monoclinic Hf2Zr5C3N4 [#8], neutral vacancy on the zirconium sublattice (VZr) (site 2 of 5), periodic cell with 42 atoms
functional: N12
density of states within about 0.4 eV of the Fermi energy: 0.241 states/eV per atom

orthorhombic Ge2Si3C3 [#38], neutral vacancy on the silicon sublattice (VSi) (3-fold site), 32-site supercell, all Δμ = 0 relative to the elemental phases
functional: vdW-DF-cx
remark: doubtful: it includes the strain energy of another functional's geometry
E_form: -1.0 eV

monoclinic Sn2MnTe4 [#12]
functional: DFT-PBEsol
net magnetic moment μ: 0.5 μB per atom

triclinic Ga3AlAsSb3 [#1], antimony-site tellurium (TeSb) (site 2 of 3), 1/12 substitution
functional: DFT (LDA)
remark: doubtful: it includes the strain energy of another functional's geometry
energy of substitution: 0.2 eV

cubic V6MoSi [#200]
functional: DFT-HSE06
computed band gap: 0.0 eV

monoclinic HfZrS3Se [#12], freestanding sheet, 5L
functional: DFT (LDA)
direction-averaged hole mass mh (harmonic mean): 0.201 m_0

trigonal BaMoWO6 [#149]
functional: DFT-r2SCAN
density: 6.113 g/cc
mean nearest-neighbour distance: 2.033 Å
unit cell dimension a: 5.367 Å
cell length c: 5.588 Å
average distance between W and its 6 nearest neighbours: 1.937 Å
average distance between Mo and its 6 nearest neighbours: 2.017 Å

triclinic La6As2P3S [#2], phosphorus-site selenium (SeP) (site 2 of 2), 1/9 substitution
functional: DFT-r2SCAN
density of states within about 0.4 eV of the Fermi energy: 0.246 states/eV per atom

Ag5Al7 [Pm], Au substituting for Ag (site 4 of 5), 1 in 10
functional: DFT-HSE06
remark: doubtful: it includes the strain energy of another functional's geometry
energy of substitution: -0.6 eV

RuIr2Co2 [P-3m1]
functional: DFT (LDA)
density of states within about 0.2 eV of the Fermi energy: 0.967 states/eV per atom
spin polarization near EF: -9.87 %
largest atomic spin magnetic moment: 1.499 Bohr magnetons

stannite Ag2CdGeSe4 [I-42m], (100) surface, 5.9 Å film
functional: DFT-r2SCAN
ionization energy: 5.8 eV

monoclinic Fe4B3(001) surface [#15], thickness t = 3.7 Å
functional: DFT-r2SCAN
density of states within about 0.2 eV of the Fermi energy: 0.428 states/eV per atom
spin polarization near EF: -10.26 %
largest atomic spin magnetic moment: 2.756 Bohr magnetons

tetragonal Ca4GaP [#123], neutral phosphorus self-interstitial (P_i), periodic cell with 24 atoms
functional: DFT-r2SCAN
largest displacement of a host atom: 0.209 Å

Bi2SO6 [C2/c]
functional: DFT-PBEsol
average volume per atom: 13 A^3/atom

trigonal Ta4Cr2C3 [#156], neutral vacancy on the chromium sublattice (VCr) (site 1 of 2), periodic cell with 36 atoms
functional: DFT-HSE06
density of states within about 0.4 eV of the Fermi energy: 0.314 states/eV per atom

trigonal Al3NP2 [#156], neutral vacancy on the nitrogen sublattice (VN) (4-fold site), periodic cell with 36 atoms
functional: DFT (LDA)
remark: doubtful
cell spin magnetic moment: 0.005 Bohr magnetons
largest atomic spin magnetic moment: 0.000 Bohr magnetons